Computed values

* Pd4 Zr3 (R-3), Ni_Pd defect (site 2 of 3), 1 in every 16 substituted: DFT-PBEsol substitution energy 0.87 eV
* Ga1 In3 La3 Zn8 (P1), near configuration: SOGGA density of states within about 0.4 eV of the Fermi level 0.427 states/eV per atom
* wurtzite-derived Mg₂SbN₃, (110)-oriented surface, t_film = 5.1 Å: HISS+SOC electron affinity 3.75 eV
* Sr4BiBr5 (C2/m): DFT (r2SCAN) hole mass (harmonic mean over directions) 0.539 m_e
* Sr3 Y1 Zn4 (P4/mmm), (110)-oriented surface, t_film = 5.3 Å: HISS (remark: doubtful: it includes the strain energy of another functional's geometry) surface energy 0.62 J/m2
* PtAg2 (P-3m1), (10-11) surface, 6.9 Å film: hybrid DFT (HSE06) density of states within about 0.2 eV of the Fermi level 0.328 states/eV per atom
* Ba1 C2 Mn2 (I4/mmm), (100)-oriented surface, t_film = 8.9 Å: DFT-PBEsol net magnetic moment 0.41 μB/atom
* Mg1 Ni2 Zr1 (Amm2), (010)-oriented surface, t_film = 10.1 Å: hybrid DFT (HSE06) work function 3.74 eV